DFT results

Calculations on p-type carriers in rock-salt NaH with r²SCAN with spin–orbit coupling yield a Seebeck coefficient at 300 K (doping 1e+18 per cm³) of 750 μV/K, a Seebeck coefficient at 300 K (doping 1e+19 per cm³) of 552 μV/K, a Seebeck coefficient at 300 K (doping 1e+20 per cm³) of 356 μV/K and a Seebeck coefficient at 300 K (doping 1e+21 per cm³) of 177 μV/K.
With r²SCAN with spin–orbit coupling, we obtain for conduction-band electrons in BaB₂S₄ (No. 9) a Seebeck coefficient at 300 K (doping 1e+18 per cm³) of -581 μV/K, a Seebeck coefficient at 300 K (doping 1e+19 per cm³) of -384 μV/K, a Seebeck coefficient at 300 K (doping 1e+20 per cm³) of -191 μV/K and a Seebeck coefficient at 300 K (doping 1e+21 per cm³) of -39 μV/K.
Calculations on p-type carriers in Cu₃TaTe₂Se₂ (No. 35) with r²SCAN with spin–orbit coupling yield a Seebeck coefficient at 300 K (doping 1e+18 per cm³) of 399 μV/K, a Seebeck coefficient at 300 K (doping 1e+19 per cm³) of 210 μV/K, a Seebeck coefficient at 300 K (doping 1e+20 per cm³) of 80 μV/K and a Seebeck coefficient at 300 K (doping 1e+21 per cm³) of 54 μV/K.
Calculations on p-type carriers in Ca₂BiIrO₈ (No. 65) with HSE06 with spin–orbit coupling yield a Seebeck coefficient at 300 K (doping 1e+18 per cm³) of 669 μV/K, a Seebeck coefficient at 300 K (doping 1e+19 per cm³) of 471 μV/K, a Seebeck coefficient at 300 K (doping 1e+20 per cm³) of 275 μV/K and a Seebeck coefficient at 300 K (doping 1e+21 per cm³) of 95 μV/K.
Calculations on p-type carriers in InPS₄ (No. 82) with r²SCAN with spin–orbit coupling yield a Seebeck coefficient at 300 K (doping 1e+18 per cm³) of 556 μV/K, a Seebeck coefficient at 300 K (doping 1e+19 per cm³) of 359 μV/K, a Seebeck coefficient at 300 K (doping 1e+20 per cm³) of 176 μV/K and a Seebeck coefficient at 300 K (doping 1e+21 per cm³) of 74 μV/K.
With HSE06 with spin–orbit coupling, we obtain for conduction-band electrons in BaAgF₅ (No. 2) (remark: The electrons are so heavy that they may hop rather than move in bands, which the calculation assumes) a Seebeck coefficient at 300 K (doping 1e+18 per cm³) of -784 μV/K, a Seebeck coefficient at 300 K (doping 1e+19 per cm³) of -586 μV/K, a Seebeck coefficient at 300 K (doping 1e+20 per cm³) of -387 μV/K and a Seebeck coefficient at 300 K (doping 1e+21 per cm³) of -187 μV/K.
Calculations on electrons in La3AuO6 (P2/m) with r²SCAN with spin–orbit coupling yield a Seebeck coefficient at 300 K (doping 1e+18 per cm³) of -566 μV/K, a Seebeck coefficient at 300 K (doping 1e+19 per cm³) of -369 μV/K, a Seebeck coefficient at 300 K (doping 1e+20 per cm³) of -183 μV/K and a Seebeck coefficient at 300 K (doping 1e+21 per cm³) of -52 μV/K.
Calculations on p-type carriers in RhSb₃ (No. 204) with HSE06 with spin–orbit coupling yield a Seebeck coefficient at 300 K (doping 1e+18 per cm³) of 113 μV/K and a Seebeck coefficient at 300 K (doping 1e+19 per cm³) of 51 μV/K.